Computed values

RuCl2(CO)2(ads) on Ru(0001) by optB88-vdW//rev-vdW-DF2 (remark: the same calculation in rev-vdW-DF2 missed its lab check) => reaction energy of formation from solid ruthenium and the gases CH4, H2O, HCl and H2 -0.42 eV